* tetragonal PtLa$_{3}$Te$_{2}$(100) slab [I4/mmm], 6.7-Å-thick slab: r²SCAN mean distance to the nearest neighbour 2.992 Å, distance between the film's outermost nuclei 4.730 Å, shortest distance between two atoms 2.758 Å
* rhombohedral ordered InP$_{0.75}$Sb$_{0.25}$(11-20) slab [R3m], 8.5-Å-thick slab: r²SCAN mean distance to the nearest neighbour 2.569 Å, distance between the film's outermost nuclei 7.773 Å, shortest distance between two atoms 2.518 Å